| Compound | Case | Functional | Remark | Sr 3d5/2 core-level binding energy (CLBE, from the surface's pre-adsorption vacuum level, aligned to one measured peak) [eV] |
|---|---|---|---|---|
| (101)-oriented α-cristobalite SiO2 with a single-silanol surface concentration of 4.9 × 10¹⁴ cm⁻² | Sr atom (bonded to 10 C, and to 2 O of the surface) of intact adsorbed Sr(C5Me5)2, coverage 0.61 × 10¹⁴ cm⁻² | HSE06 ΔSCF on r2SCAN+rVV10 geometries | its lab check passed, but had no case like this; its calibration, in a metal, may not carry over; at best metastable, as a reacted form is lower | 138.49 |